Computed values

Formula & System & Method & Result \\
\hline
an isolated pair of neutral B and Zr atoms & lowest electronic state found, spin-unrestricted & scalar-relativistic r2SCAN & expectation value of S² (0.4 Å apart) 0.75; expectation value of S² (0.45 Å apart) 0.75; expectation value of S² (0.5 Å apart) 0.76; expectation value of S² (0.6 Å apart) 0.76; expectation value of S² (0.7 Å apart) 0.76; expectation value of S² (0.8 Å apart) 0.76 \\
isolated neutral Sc–Ag atom pair & lowest unrestricted SCF solution located & scalar-relativistic r2SCAN & expectation value of S² (0.6 Å apart) 2.27; expectation value of S² (0.7 Å apart) 2.02; expectation value of S² (0.8 Å apart) 2.02; expectation value of S² (0.9 Å apart) 2.03; expectation value of S² (1 Å apart) 2.03; expectation value of S² (1.1 Å apart) 2.03 \\
isolated neutral H–Ag atom pair & lowest unrestricted SCF solution located & scalar-relativistic r2SCAN & expectation value of S² (0.05 Å apart) 0.00; expectation value of S² (0.07 Å apart) 0.00; expectation value of S² (0.1 Å apart) 0.00; expectation value of S² (0.125 Å apart) 0.00; expectation value of S² (0.15 Å apart) 0.00; expectation value of S² (0.2 Å apart) 0.00 \\
an isolated pair of neutral Sc and Ni atoms & lowest electronic state found, spin-unrestricted & scalar-relativistic r2SCAN & expectation value of S² (1.1 Å apart) 0.77; expectation value of S² (1.2 Å apart) 0.78; expectation value of S² (1.3 Å apart) 0.80; expectation value of S² (1.4 Å apart) 0.76; expectation value of S² (1.5 Å apart) 0.76; expectation value of S² (1.6 Å apart) 0.76 \\
isolated neutral Ar–Rh atom pair & lowest unrestricted SCF solution located & scalar-relativistic r2SCAN & expectation value of S² (0.25 Å apart) 3.79; expectation value of S² (0.3 Å apart) 3.76; expectation value of S² (0.35 Å apart) 3.81; expectation value of S² (0.4 Å apart) 0.75; expectation value of S² (0.45 Å apart) 0.75; expectation value of S² (0.5 Å apart) 0.75 \\
an isolated pair of neutral Mg and Ta atoms & lowest electronic state found, spin-unrestricted & scalar-relativistic r2SCAN & expectation value of S² (2 Å apart) 8.77; expectation value of S² (2.2 Å apart) 8.76; expectation value of S² (2.4 Å apart) 8.77; expectation value of S² (2.6 Å apart) 8.77 \\
isolated neutral Ga–Pd atom pair & lowest unrestricted SCF solution located & scalar-relativistic r2SCAN & expectation value of S² (0.7 Å apart) 0.76; expectation value of S² (0.8 Å apart) 0.76; expectation value of S² (0.9 Å apart) 3.76; expectation value of S² (1 Å apart) 3.76; expectation value of S² (1.1 Å apart) 0.76; expectation value of S² (1.2 Å apart) 0.76 \\
isolated neutral Ar–Br atom pair & lowest unrestricted SCF solution located & scalar-relativistic r2SCAN & expectation value of S² (1.1 Å apart) 0.75; expectation value of S² (1.2 Å apart) 0.75; expectation value of S² (1.3 Å apart) 0.75; expectation value of S² (1.4 Å apart) 0.75; expectation value of S² (1.5 Å apart) 0.75; expectation value of S² (1.6 Å apart) 0.75 \\